Simulation summary

At the r2SCAN meta-GGA level, BaIr8P4 [I4/m, tetragonal] shows a ΔEf of -0.58 eV/atom.

According to r2SCAN meta-GGA, SnSi2Ge3 [C2221, orthorhombic] has a ΘD (elastic) of 389.1 K.

According to r2SCAN meta-GGA, Si35C34O [P3, trigonal] has a cell length a of 8.133 Å and a unit-cell parameter c of 12.65 Å.

According to vdW-DF3-opt2, Zr5Ru6Al [C2/m, monoclinic] has a density of states within about 0.4 eV of the Fermi energy of 0.305 states/eV per atom.

At the r2SCAN meta-GGA level, Sc_Ti in Ti4Ir7Si6 [Im-3m, cubic] (1 of 8 replaced) shows a cell length a of 7.898 Å, an average nearest-neighbor distance at the 12-coordinate dopant site of 2.842 Å and a relative variation of the volume per atom of 0.609 %.

According to DFT (PBEsol), LaFeIrSi2(1 0 0) [I-4m2, tetragonal] (slab thickness = 10.2 Å) has a magnetic moment of 0.17 μ_B/atom.

At the PET-OMat-S+D3(BJ) (machine-learned potential) level, InGaAl4P2Sb4 [Cm, monoclinic] shows a shear modulus (VRH average) of 30.94 GPa, a Young's modulus (Voigt–Reuss–Hill average) of 79.01 GPa, a frequency of the highest optical mode at Γ in the computed cell of 432.7 cm^-1, an enthalpy of mixing ΔH_mix from the Imm2 end members GaAl2PSb2 and InAl2PSb2 of 0.788 meV per atom, a ν (Hill average) of 0.277 and an empirical Vickers hardness estimate of 4.672 GPa.

At the HSEsol level, CaNi4Sn2(1 0 1) [I4/mcm, tetragonal] (slab thickness = 5.4 Å) shows a calculated bandgap of 0.00 eV.

According to HSE06 hybrid DFT, Pb3SnS4 [P21/m] has a calculated largest Eg near the Fermi energy of 1.123 eV and a calculated gap between the highest occupied and lowest unoccupied levels of 1.123 eV.

According to HSE06 hybrid DFT, ordered Zn0.5Cd0.25Hg0.25Te0.5Se0.5 [C2, monoclinic] has a ρ of 6.151 g cm⁻³, a mean nearest-neighbor separation of 2.584 Å, a cell length a of 13.80 Å, a b-axis length of 6.106 Å, a unit-cell parameter c of 6.123 Å and a lattice parameter β (conventional cell) of 116.3 deg.

At the DFT (PBEsol) level, V_Ra (q = 0) in RaHfO3 [Pm-3m, cubic] (supercell size: 35 atoms) shows a total spin moment per cell of 2 μ_B and a maximum atom-resolved spin moment of 0.095 μ_B.

According to r²SCAN+SOC, Mg3Ag12Al [P4/mmm] has a density of states within about 0.4 eV of the Fermi energy of 0.290 states/eV per atom.

At the HSE06 hybrid DFT level, ordered In0.625Ga0.375Sb [P1, triclinic] shows a calculated gap between the highest occupied and lowest unoccupied levels of 0.164 eV.

At the DFT (PBEsol) level, NaLiNiO2 [P3m1] shows a density of states within about 0.4 eV of the Fermi energy of 0.411 states/eV per atom, a DOS spin polarization near EF of -83.60 % and a maximum atom-resolved spin moment of 1.456 μ_B.

According to DFT (PBEsol), Bi2InSbTe6 [Imm2, orthorhombic] has a V/N of 31.5 Å^3/atom.

According to DFT-LDA, Mg_Mo in rhombohedral MoB2 (1 of 8 replaced) has a density of states within about 0.4 eV of the Fermi energy of 0.235 states/eV per atom.

According to r2SCAN meta-GGA, a neutral Se interstitial in MnSe2O5 [C2/c] (32-atom cell, from the pure elements) has a formation energy of 2.99 eV.

At the WC level, Li2MgTiO4(1 0 0) [I-4m2, tetragonal] (slab thickness = 10.1 Å) (remark: doubtful: it includes the strain energy of another functional's geometry) shows a surface formation energy of 0.87 J m-2.

According to r2SCAN meta-GGA, Mg2GeO4(0 1 0) [Pbam, orthorhombic] (slab thickness = 9.0 Å) (remark: doubtful: the reference from which the result counts may be unsound) has a surface formation energy of 1.43 J m-2.

At the mBEEF level, Ta2Pd4Ag2Hg [Cm, monoclinic] (remark: doubtful: it includes the strain energy of another functional's geometry) shows a ΔEf of -0.15 eV/atom.

At the optPBE-vdW level, Mg_Ag in Ag2GeSTe2 [Cm, monoclinic] (1 of 12 replaced) (remark: doubtful: it includes the strain energy of another functional's geometry) shows a substitution energy of -1.82 eV.

At the rVV10 level, Li2MgIn [Fm-3m, cubic] shows a calculated bandgap of 0.00 eV.

At the AM05 level, Nb4AlC2As(11-20) [P-6m2, hexagonal] (slab thickness = 6.4 Å) (remark: doubtful: it includes the strain energy of another functional's geometry) shows a surface formation energy of 2.65 J m-2.

According to PET-MAD-S 1.6 (machine-learned potential), W_Nb (next to 8 Nb) in Nb9Mo7 [Pm-3m, cubic] (1 of 18 replaced) has a substitution energy of 0.00 eV.